Simulation summary

VSnO₄ (Cmmm); LAK (remark: doubtful: it includes the strain energy of another functional's geometry); energy of formation -2.35 eV per atom